We ran DFT-r2SCAN on Al6La3O10Si6SrTh4 [R3m] and found that its formation enthalpy is -2.27 eV per atom.

When C2HfTa [R-3m] is calculated with DFT-r2SCAN, the formation enthalpy is -0.94 eV per atom.